Computed values

When Iᵢ in cubic TiN in #225 (most stable site, I takes a site of N and pushes that atom out, I next to 6 Ti and 13 N, host N displaced off the lattice sites) is calculated with r2SCAN, the shortest I-Ti interatomic distance is 2.47 Å, the shortest I-N interatomic distance is 2.87 Å and the off-centre distance of iodine from the closest ideal nitrogen site (vacated) is 0.17 Å.